Simulation summary

Ba2MgIn4Al3 [P-4m2, no. 115]
functional: r2SCAN
R at λ = 450 nm: 62 %
R at λ = 550 nm: 58 %
R at λ = 633 nm: 59 %
R at λ = 650 nm: 58 %

diniobium carbide [Pnma, no. 62]
functional: r2SCAN
R at λ = 450 nm: 50 %
R at λ = 550 nm: 52 %
R at λ = 633 nm: 54 %
R at λ = 650 nm: 54 %

BaCu3Zn2 [P6/mmm, no. 191]
functional: r2SCAN
R at λ = 450 nm: 46 %
R at λ = 550 nm: 70 %
R at λ = 633 nm: 77 %
R at λ = 650 nm: 78 %

LaCu5Al7 [Imm2, no. 44]
functional: r2SCAN
R at λ = 450 nm: 65 %
R at λ = 550 nm: 63 %
R at λ = 633 nm: 62 %
R at λ = 650 nm: 62 %

HfTaCN [R3m, no. 160]
functional: r2SCAN
R at λ = 450 nm: 44 %
R at λ = 550 nm: 75 %
R at λ = 633 nm: 79 %
R at λ = 650 nm: 80 %

Y3PtAl5 [P-62m, no. 189]
functional: r2SCAN
R at λ = 450 nm: 49 %
R at λ = 550 nm: 54 %
R at λ = 633 nm: 54 %
R at λ = 650 nm: 54 %

Ca2Au4Ga3Ge [P-4m2, no. 115]
functional: r2SCAN
R at λ = 450 nm: 60 %
R at λ = 550 nm: 67 %
R at λ = 633 nm: 71 %
R at λ = 650 nm: 72 %

YbNiC2 [Amm2, no. 38]
functional: r2SCAN
R at λ = 450 nm: 35 %
R at λ = 550 nm: 36 %
R at λ = 633 nm: 40 %
R at λ = 650 nm: 41 %

Ba2Au2Zn15 [R-3m]
functional: r2SCAN
R at λ = 450 nm: 70 %
R at λ = 550 nm: 71 %
R at λ = 633 nm: 68 %
R at λ = 650 nm: 68 %

AuZnBi [R-3m, no. 166]
functional: r2SCAN+rVV10
R at λ = 450 nm: 75 %
R at λ = 550 nm: 74 %
R at λ = 633 nm: 73 %
R at λ = 650 nm: 74 %

Sr2RhSi [R3m, no. 160]
functional: r2SCAN+rVV10
R at λ = 450 nm: 54 %
R at λ = 550 nm: 47 %
R at λ = 633 nm: 65 %
R at λ = 650 nm: 64 %

Zr5ZnGe3 [P6_3/mcm, no. 193]
functional: r2SCAN
R at λ = 450 nm: 45 %
R at λ = 550 nm: 50 %
R at λ = 633 nm: 49 %
R at λ = 650 nm: 49 %

W3Al2GeSi3 [C2]
functional: r2SCAN
R at λ = 450 nm: 46 %
R at λ = 550 nm: 49 %
R at λ = 633 nm: 47 %
R at λ = 650 nm: 47 %

MgZnAl [Pnma]
functional: r2SCAN
R at λ = 450 nm: 79 %
R at λ = 550 nm: 75 %
R at λ = 633 nm: 68 %
R at λ = 650 nm: 68 %

Ag7Ga2 [P-31m]
functional: r2SCAN
R at λ = 450 nm: 74 %
R at λ = 550 nm: 76 %
R at λ = 633 nm: 81 %
R at λ = 650 nm: 81 %

CsCl-type GdZn
functional: r2SCAN
R at λ = 450 nm: 51 %
R at λ = 550 nm: 57 %
R at λ = 633 nm: 53 %
R at λ = 650 nm: 53 %

Y2CuAuGe2 [P3m1]
functional: r2SCAN
R at λ = 450 nm: 54 %
R at λ = 550 nm: 61 %
R at λ = 633 nm: 64 %
R at λ = 650 nm: 63 %

NbNiCuAl [F-43m, no. 216]
functional: r2SCAN
R at λ = 450 nm: 46 %
R at λ = 550 nm: 51 %
R at λ = 633 nm: 51 %
R at λ = 650 nm: 51 %

NbCuSi [I4/mmm, no. 139]
functional: r2SCAN
R at λ = 450 nm: 48 %
R at λ = 550 nm: 51 %
R at λ = 633 nm: 52 %
R at λ = 650 nm: 52 %

Ca2CuAuAs2 [P-6m2]
functional: r2SCAN
R at λ = 450 nm: 47 %
R at λ = 550 nm: 49 %
R at λ = 633 nm: 48 %
R at λ = 650 nm: 46 %

Sc6As3TeS2 [C2/m, no. 12]
functional: r2SCAN
R at λ = 450 nm: 33 %
R at λ = 550 nm: 29 %
R at λ = 633 nm: 27 %
R at λ = 650 nm: 27 %

V5Mo4Cr [P4/mmm, no. 123]
functional: r2SCAN
R at λ = 450 nm: 57 %
R at λ = 550 nm: 60 %
R at λ = 633 nm: 58 %
R at λ = 650 nm: 58 %

Sb3Te [Cmcm, no. 63]
functional: r2SCAN+rVV10
R at λ = 450 nm: 85 %
R at λ = 550 nm: 83 %
R at λ = 633 nm: 83 %
R at λ = 650 nm: 84 %

ScZr3Sn2C2 [P3m1, no. 156]
functional: r2SCAN
R at λ = 450 nm: 49 %
R at λ = 550 nm: 52 %
R at λ = 633 nm: 50 %
R at λ = 650 nm: 50 %